Calculated properties

Calculations on Cr substituting for Mo in cubic perovskite BaMoO3 (Pm-3m) (1 in 8) with r2SCAN (remark: doubtful: the cells may be in different spin or electronic states, so their differences needn't come from the stated change) yield a near-Fermi-level density of states (DOS, window half-width ≈ 0.4 eV) of 0.304 states/eV per atom. With LDA, we obtain for O_F (site 2 of 2) in RbAgF3 (#140) (16.7% O) a near-Fermi-level density of states (DOS, window half-width ≈ 0.4 eV) of 0.380 states/eV per atom. With r2SCAN, we obtain for B substituting for C (site 1 of 3) in Zr6C5 (C2/m) (1 in 15) a near-Fermi-level density of states (DOS, window half-width ≈ 0.4 eV) of 0.255 states/eV per atom. Calculations on SrAg7Zn5 (#5) with r²SCAN+SOC yield a near-Fermi-level density of states (DOS, window half-width ≈ 0.4 eV) of 0.325 states/eV per atom.